{"formula": "CeMnIrO6", "sg": "P-31c", "xc": "r2SCAN+U", "formation energy from the elements [eV/atom]": -1.98}